First-principles data

r²SCAN run on orthorhombic MnCoSi [Pnma] finished: density = 6.55 g/cm³, energy above competing phases = -11 meV/atom, cohesive energy = 4.67 eV/atom, states at Fermi level = 0.21 per eV per atom
r²SCAN run on Ti₆C₃N₂H [C2/m, No. 12] finished: density = 4.96 g/cm³, energy above competing phases = 19 meV/atom, cohesive energy = 6.52 eV/atom, states at Fermi level = 0.34 per eV per atom
r2SCAN+rVV10 run on YCu2ScTe4 [I-4] finished: density = 5.11 g/cm³, energy above competing phases = 241 meV/atom, cohesive energy = 4.10 eV/atom
r2SCAN+rVV10 run on scheelite-type bismuth orthoarsenate finished: density = 7.68 g/cm³, energy above competing phases = -148 meV/atom, cohesive energy = 4.34 eV/atom; vs lab value: density = 7.64 g/cm³ (tetrarooseveltite, scheelite type, from X-ray cell)
r2SCAN+rVV10 run on Fe₂CrAl [Fm3̄m, No. 225], spin-unpolarized finished: density = 7.27 g/cm³, cohesive energy = 4.20 eV/atom, states at Fermi level = 1.425 per eV per atom
r2SCAN+rVV10 run on KAlSb₄ [Pnma, No. 62] finished: density = 4.66 g/cm³, energy above competing phases = -20 meV/atom, cohesive energy = 2.95 eV/atom
r2SCAN+rVV10 run on Ba2Bi2O5 [P21/c] finished: density = 7.77 g/cm³, energy above competing phases = -36 meV/atom, cohesive energy = 4.77 eV/atom
r2SCAN+D4 run on HgC₄N₂H₁₄Br₄ [P2₁/c, No. 14] finished: density = 3.33 g/cm³, energy above competing phases = 46 meV/atom
r²SCAN run on rhombohedral LaOF [R-3m] finished: density = 6.05 g/cm³, energy above competing phases = -58 meV/atom, cohesive energy = 6.70 eV/atom; vs lab value: LaOF (phase not stated): density = 6.02 g/cm³
r2SCAN+rVV10 run on LaCoN₃ [C2/m, No. 12] finished: density = 5.15 g/cm³, energy above competing phases = 49 meV/atom, cohesive energy = 5.35 eV/atom
r²SCAN run on CsYSe2 [R-3m] finished: density = 4.83 g/cm³, energy above competing phases = -78 meV/atom, cohesive energy = 4.49 eV/atom
PBEsol run on SrAg₉Zn₂ [I4₁/amd, No. 141] finished: density = 8.96 g/cm³, energy above competing phases = 10 meV/atom, states at Fermi level = 0.29 per eV per atom
rev-vdW-DF2 run on InSeS [P2₁/c, No. 14] finished: density = 4.80 g/cm³, energy above competing phases = 86 meV/atom
r2SCAN+rVV10 run on Cr3Si-type Ti₃Pt finished: density = 8.90 g/cm³, energy above competing phases = -116 meV/atom, cohesive energy = 5.91 eV/atom, states at Fermi level = 0.71 per eV per atom
r²SCAN run on Sc₄V₂₃Ge₂₄Sb [C2, No. 5] finished: density = 6.73 g/cm³, energy above competing phases = 54 meV/atom, cohesive energy = 4.62 eV/atom, states at Fermi level = 0.33 per eV per atom
r²SCAN run on In₂₄SnSi₂₃O₇₂ [P312, No. 149] finished: density = 4.79 g/cm³, energy above competing phases = 90 meV/atom, cohesive energy = 5.44 eV/atom
r²SCAN run on NaSrCaSi4O10F [P-1] finished: density = 3.11 g/cm³, energy above competing phases = 1 meV/atom, cohesive energy = 6.10 eV/atom
r2SCAN+rVV10 run on RuGa3 [P42/mnm] finished: density = 7.41 g/cm³, energy above competing phases = -42 meV/atom, cohesive energy = 4.33 eV/atom
r²SCAN run on B32 LiCd finished: density = 5.34 g/cm³, energy above competing phases = -16 meV/atom, cohesive energy = 1.59 eV/atom, states at Fermi level = 0.31 per eV per atom
r2SCAN+rVV10 run on GdZnAlGe₂ [P3m1, No. 156] finished: density = 6.40 g/cm³, energy above competing phases = -24 meV/atom, cohesive energy = 4.08 eV/atom, states at Fermi level = 0.13 per eV per atom
r2SCAN+rVV10 run on ZnGaPS [Cc], no spin finished: density = 4.14 g/cm³, cohesive energy = 3.50 eV/atom
r2SCAN+rVV10 run on orthorhombic perovskite strontium tin oxide [Pnma, No. 62] finished: density = 6.43 g/cm³, energy above competing phases = -53 meV/atom, cohesive energy = 5.36 eV/atom; vs lab value: density = 6.434 g/cm³ (perovskite, from unit-cell volume)
r2SCAN+rVV10 run on Cd2Sn2SbAs3 [C2] finished: density = 5.69 g/cm³, energy above competing phases = 11 meV/atom, cohesive energy = 2.83 eV/atom, states at Fermi level = 0.00 per eV per atom
r²SCAN run on clinopyroxene calcium magnesium disilicate finished: density = 3.27 g/cm³, energy above competing phases = -16 meV/atom, cohesive energy = 6.21 eV/atom; vs lab value: density = 3.29 g/cm³ (diopside, single crystal)